First-principles data

According to HSE06, F on O's site next to Y on Zr's site in HfZrO4 in Pc (polar orthorhombic phase, Hf and Zr in alternate (001) planes, charge -1, spin 1/2, on the O site with 1 Hf and 2 Zr at a mean 2.11 Å, about C1 symmetry, nucleus: O with 2 Zr at 2.01 to 2.21 Å and 1 Hf at 2.08 Å, 2.21 Å from the atom with the most spin) (remark: this charge is never the stable one) has a ¹⁷O isotropic hyperfine coupling constant of -4.04 MHz, an anisotropic part b of the ¹⁷O hyperfine interaction (A∥ = a_iso + 2b) of -3.62 MHz, a ¹⁷O NQCC of 1.80 MHz, a η_Q of 0.44, a local spin population from Voronoi analysis of 0.054 electrons and a l = 1 component of the spin population in the atom's PAW sphere of 0.011 electrons.

At the r²SCAN on HSE06 geometries level, an Ir_{Al} center in corundum (alumina) (charge -1, spin 1/2, about C1 symmetry, nucleus: O with 4 Al at 1.80 to 2.02 Å, 4.3 Å from the atom with the most spin) (remark: in a test radical the isotropic part was over 25% off the all-electron value) shows a ¹⁷O isotropic hyperfine coupling constant of -6.93 MHz and an anisotropic part b of the ¹⁷O hyperfine interaction (A∥ = a_iso + 2b) of -0.79 MHz.

According to HSE06, the F_{O}–Sc_{Hf} complex in o-hafnium oxide in Pca21 (charge +1, spin 1/2, on the O site with 3 Hf at a mean 2.10 Å, about C1 symmetry, nucleus: O with 3 Hf at 2.03 to 2.23 Å, 2.56 Å from the atom with the most spin) (remark: a lower, rearranged state exists; the electron may be partly the host's own) has a ¹⁷O isotropic hyperfine coupling constant of -15.7 MHz, an anisotropic part b of the ¹⁷O hyperfine interaction (A∥ = a_iso + 2b) of -17.1 MHz, a ¹⁷O NQCC of 2.20 MHz, a η_Q of 0.81, a local spin population from Voronoi analysis of 0.099 electrons and a PAW-sphere s spin population of the atom of 0.003 electrons.

At the HSE06 level, an Os_{Zr} center in monoclinic zirconia (charge +2, spin 1, about C1 symmetry, nucleus: O with 1 Os at 2.02 Å and 3 Zr at 2.24 to 2.39 Å, 2.02 Å from the atom with the most spin) shows a ¹⁷O isotropic hyperfine coupling constant of -4.49 MHz, an anisotropic part b of the ¹⁷O hyperfine interaction (A∥ = a_iso + 2b) of -4.84 MHz, a ¹⁷O NQCC of -5.68 MHz, a η_Q of 0.35, a local spin population from Voronoi analysis of 0.087 electrons and a PAW-sphere s spin population of the atom of 0.001 electrons.

At the r²SCAN on HSE06 geometries level, the Vac_{Ge}–H_{i} complex in quartz-type germanium dioxide (charge 0, spin 1/2, about C1 symmetry, nucleus: O with 1 Ge at 1.78 Å, with the most spin) (remark: in a test radical the isotropic part was over 25% off the all-electron value) shows a ¹⁷O isotropic hyperfine coupling constant of -95.9 MHz and an anisotropic part b of the ¹⁷O hyperfine interaction (A∥ = a_iso + 2b) of -137 MHz.

At the r²SCAN on HSE06 geometries level, the Al_{Si}–P_{Si} complex in hafnium silicate (HfSiO4) in I41/amd (charge +1, spin 1/2, about Cs symmetry, nucleus: O with 1 Si at 1.63 Å and 2 Hf at 2.12 to 2.27 Å, 2.81 Å from the atom with the most spin, mean of 2 alike) (remark: in a test radical the isotropic part was over 25% off the all-electron value) shows a ¹⁷O isotropic hyperfine coupling constant of -4.08 MHz and an anisotropic part b of the ¹⁷O hyperfine interaction (A∥ = a_iso + 2b) of -4.82 MHz.

At the HSE06 level, Hg on Si's site in α-quartz SiO2 in P3221 (charge +1, spin 3/2, about C1 symmetry, nucleus: O with 1 Si at 1.67 Å, with the most spin, mean of 2 alike) (remark: a lower, rearranged state exists; the ground state is unsure) shows a ¹⁷O isotropic hyperfine coupling constant of -14.4 MHz, an anisotropic part b of the ¹⁷O hyperfine interaction (A∥ = a_iso + 2b) of -43.5 MHz, a ¹⁷O NQCC of -15.2 MHz, a η_Q of 0.49, a local spin population from Voronoi analysis of 0.899 electrons and a PAW-sphere s spin population of the atom of 0.012 electrons.

At the HSE06 level, vanadium incorporated on the Ga sublattice in beta-gallium oxide in C2/m (charge 0, spin 1, on the Ga site with 6 O at a mean 2.00 Å, about Cs symmetry, nucleus: O with 2 Ga at 1.84 Å and 1 V at 1.95 Å, 1.95 Å from the atom with the most spin) shows a ¹⁷O isotropic hyperfine coupling constant of 4.01 MHz, an anisotropic part b of the ¹⁷O hyperfine interaction (A∥ = a_iso + 2b) of 1.44 MHz, a ¹⁷O NQCC of 4.96 MHz, a η_Q of 0.28, a local spin population from Voronoi analysis of 0.008 electrons and a PAW-sphere s spin population of the atom of -0.001 electrons.

At the DD-PBE0 on HSE06 geometries level, a Li_{Mg} center in magnesium oxide (MgO) (charge +1, spin 1, about Cs symmetry, nucleus: O with 6 Mg at 2.06 to 2.13 Å, 2.95 Å from the atom with the most spin, mean of 2 alike) (remark: HSE06, which gave the structure, may spread the hole too far) shows a ¹⁷O isotropic hyperfine coupling constant of -0.99 MHz, an anisotropic part b of the ¹⁷O hyperfine interaction (A∥ = a_iso + 2b) of -2.63 MHz, a ¹⁷O NQCC of -0.78 MHz and a local spin population from Voronoi analysis of 0.028 electrons.